- SiCl<sub>3</sub> (space group R-3): HSE06+D3 calculated band gap 6.4 eV
- V<sub>2</sub>S<sub>5</sub> (space group C2/c): PBEsol density of states within about 0.4 eV of the Fermi level 0.464 states/eV per atom, spin polarisation near the Fermi level 14.64 %, largest spin moment on one atom 1.488 μB
- MnSi<sub>2</sub> (space group P6<sub>4</sub>22), on the lattice of VSi2: PBEsol (remark: without LO-TO splitting) highest zone-center phonon 422 cm⁻¹
- CaNi<sub>4</sub>O<sub>8</sub> (space group R-3m), +1.5% biaxial strain in the (0001) plane, other dimensions held: mBEEF largest spin moment on one atom 1.639 μB
- Ta<sub>5</sub>NbN<sub>6</sub> (space group P-6): LDA (remark: doubtful) density of states within about 0.4 eV of the Fermi level 0.114 states/eV per atom
- K<sub>2</sub>CaCdBiSb (space group I2<sub>1</sub>2<sub>1</sub>2<sub>1</sub>): HISS calculated band gap 1.1 eV
- LaCu<sub>2</sub>Al<sub>3</sub> (space group P6/mmm): r2SCAN density 5.466 g/cm³, mean distance to the nearest neighbour 2.677 Å, lattice constant a 5.449 Å, lattice constant c 4.099 Å, mean distance from the Cu site to its 6 nearest neighbours 2.583 Å
- TaNbAs4 (space group Cm): MACE-MPA-0 (machine-learned potential) lowest optical phonon at the zone centre (negative if imaginary) 118.4 cm⁻¹
- CSi2 (space group I41/amd): SCAN formation energy 0.2 eV per atom
- Hf<sub>2</sub>WB<sub>2</sub> (space group P4/mbm): HSE06 calculated band gap 0.0 eV
- HfTaZn (space group Fmmm): MACE-MPA-0 (machine-learned potential) formation energy 0.0 eV per atom
- SrPbHg2O2S2 (space group P3m1): rev-vdW-DF2 hole mass (harmonic mean over directions) 0.570 m_e
- ReRh2 (space group Cmcm), at 2.5 GPa: PBEsol density of states within about 0.2 eV of the Fermi level 0.623 states/eV per atom
- MgLuAlO<sub>4</sub> (space group Imma), +1% uniaxial strain along [010]: HSE06+BSE refractive index at 589 nm with excitons 1.907
- PtB2 (space group Pmmn): LDA volume 10 Å³ per atom
- RuCoAl (space group Cmcm): r²SCAN+rVV10 volume 13 Å³ per atom
- Ti<sub>2</sub>CuAl<sub>3</sub> (space group R-3m), +0.75% biaxial strain in the (11-20) plane: PBEsol+DMFT largest lasting moment of a d shell in the paramagnet 0.389 μB, largest instantaneous moment of a d shell 1.686 μB, mass enhancement of the quasiparticles 1.301
- CaYCuAl (space group F-43m), on the lattice of CaYCuGa: PBEsol density of states within about 0.2 eV of the Fermi level 0.617 states/eV per atom, mean Fermi velocity 4.542 10⁵ m/s, Drude plasma energy (mean over directions) 4.604 eV, resistivity times mean free path, ρλ (mean over directions) 12.03 10⁻¹⁶ Ω m²
- La5P4As (space group Immm): PBEsol bulk modulus 76 GPa
- Pt<sub>2</sub>B (space group Pnnm): PBEsol volume 13 Å³ per atom
- SnCd<sub>6</sub>S<sub>3</sub>Te<sub>4</sub> (space group Imm2): PET-MAD-S 1.6 (machine-learned potential) shear modulus (Hill average) 13.97 GPa, Young's modulus (Hill average) 37.25 GPa, Poisson's ratio (Hill average) 0.333, longitudinal speed of sound in a polycrystal 2.987 km/s, transverse speed of sound in a polycrystal 1.496 km/s, elastic Debye temperature 167.4 K
- CuPt-ordered GaP<sub>0.5</sub>As<sub>0.5</sub> (space group R3m): HSE06 calculated smallest direct gap 1.891 eV; vs observed: GaP0.5As0.5 (alloy, F-43m): smallest direct gap = 2.04 eV (polycrystal, 1e+17 carriers per cm³, 300 K, electroreflectance)
- TiTaWPt (space group F-43m): PBEsol formation energy -0.4 eV per atom
- MgCuAs (space group P6<sub>3</sub>/mmc): vdW-DF3-opt1 (remark: without LO-TO splitting) highest zone-center phonon 273 cm⁻¹
- Y<sub>4</sub>Al<sub>2</sub>O (space group I4/mmm): HSE12 calculated band gap 0.0 eV
- TlScS<sub>2</sub> (space group P6<sub>3</sub>/mmc): PBEsol calculated smallest direct gap 1.522 eV
- SnGeSeTe (space group P2<sub>1</sub>/m), +2% uniaxial strain along [010]: HSE06 (remark: doubtful: the step to a band edge, which was taken from another method's bands, may not hold here) calculated smallest direct gap 0.872 eV
- MgZn5O6 (space group P-3m1), at 6 GPa: PBEsol static dielectric constant 20
- Ag<sub>2</sub>Au (space group I4/mmm): HSE06 density of states within about 0.2 eV of the Fermi level 0.199 states/eV per atom, mean Fermi velocity 14.33 10⁵ m/s
- Cu<sub>4</sub>Ni<sub>2</sub>Sn<sub>3</sub>Sb<sub>3</sub> (space group R32): r2SCAN formation energy -0.1 eV per atom
- Ba<sub>2</sub>GaSbO<sub>6</sub> (space group Fm-3m): WC formation energy -2.3 eV per atom
- Ta<sub>2</sub>Ru (space group P-3m1): PBEsol density of states within about 0.2 eV of the Fermi level 0.410 states/eV per atom, Drude plasma energy (mean over directions) 4.746 eV, Drude plasma energy (in the basal plane) 4.628 eV, Drude plasma energy (along c) 4.973 eV, resistivity times mean free path, ρλ (mean over directions) 13.27 10⁻¹⁶ Ω m², resistivity times mean free path, ρλ (in the basal plane) 13.93 10⁻¹⁶ Ω m²